First-principles data

According to GGA-PBE, NiSc2TiO6 (R3) has a formation energy of -2.78 eV/atom.
According to r²SCAN, BaCd₂As₂ (I4/mmm) has a formation energy of -0.74 eV/atom.
At the HSE level, CaGeP₂ (Pna2₁) shows a calculated direct band gap of 2.16 eV.
At the GGA-PBE level, hexagonal MnCoGe (P63/mmc) shows a calculated electronic band gap of 0.00 eV.
According to HSE, Cs2ThMoO6 (Fm-3m) has a calculated electronic band gap of 3.11 eV.
At the r²SCAN level, Sr2InBSe5 (Pmc21) shows a total magnetic moment per atom of 0.00 μ_B/atom.
According to r2SCAN+rVV10, K₄NiPdC₄ (P-3m1) has a total magnetic moment per atom of 0.00 μ_B/atom.
At the r²SCAN level, Rb₂Cu₂TiSe₄ (P222) shows a mean atomic volume of 25.7 Å³ per atom.